{"formula": "Mg2CdZnO4", "sg": "P-4m2", "case": "+0.5% uniaxial strain along [001]", "xc": "DFT-r2SCAN", "mean transverse strain ε_trans [%]": -0.216}